{"formula": "gaseous CdBr2 in the saturated vapor over solid CdBr2", "case": "layered structure, space group R-3m, 1 formula unit per primitive cell", "xc": "r2SCAN+rVV10//rev-vdW-DF2", "remark": "the same calculation in rev-vdW-DF2 missed its lab check on differences between like compounds; melting and decomposition are ignored; the volume may be wrong, to judge by measurements", "mole fraction (at the temperature where the vapor pressure is 1 Torr)": 0.99}